Simulation summary

According to BEEF-vdW on rev-vdW-DF2 geometries, an ordered monolayer of the phosphonic acid C12H27O3P (R-PO(OH)2 → RPO3H* + H*, R = dodecyl, H* on a surface anion) on clean α-Al2O3(0001) surface (grafting density 3.41 molecules/nm², 2 per simulation cell) (remark: this kind of calculation missed its lab check; such changes were mostly too negative; protons moved, so the layer isn't quite the equation's product; includes a rearrangement of the surface) has a change in work function on coating (the step in the vacuum level, with no band bending) of -0.54 eV. At the optB88-vdW on rev-vdW-DF2 geometries level, an ordered monolayer of the alkyne C6H10 (R-C≡CH → RCC* + ½ H2, R = butyl) on clean copper (111) surface (grafting density 4.55 molecules/nm², 1 per simulation cell) (remark: this kind of calculation missed its lab check; such changes were mostly too negative; noisy by about 0.05 eV) shows a change in work function on coating of -1.92 eV.